Computed values

1. Hg3Te2At2 (space group R-3m): DFT-HSE06 theoretical least direct gap 2.03 eV
2. cubic lithium thiophosphate (space group P-43m): DFT-HSE06 volume 27 Å³/atom